| compound | functional | remark | harmonic Gibbs free energy of adsorption at 10 Pa and 200 °C [eV] | harmonic Gibbs free energy of adsorption at 10 Pa and 300 °C [eV] | harmonic Gibbs free energy of adsorption at 10 Pa and 400 °C [eV] |
|---|---|---|---|---|---|
| MoOI3 adsorbate on the Si termination of hexagonal MoSi2(10-11) | RPBE//rev-vdW-DF2 | the same calculation in rev-vdW-DF2 missed its lab check on binding energies; the surface itself rearranges | -0.06 | 0.26 | 0.57 |
| MoI3 adsorbed on Mo(110) | optB88-vdW//rev-vdW-DF2 | the same calculation in rev-vdW-DF2 missed its lab check on binding energies; a bond is so stretched that an adsorbate may be little more than its pieces; some starts fell apart, so it may be short-lived | -5.45 | -5.15 | -4.86 |
| RhF4* on Rh(111) | optB88-vdW//rev-vdW-DF2 | the same calculation in rev-vdW-DF2 missed its lab check on binding energies | -2.75 | -2.48 | -2.21 |
| O3* on Ru(10-15) | r2SCAN+rVV10//rev-vdW-DF2 | the same calculation in rev-vdW-DF2 missed its lab check on binding energies; some starts fell apart, so it may be short-lived | -3.21 | -2.97 | -2.74 |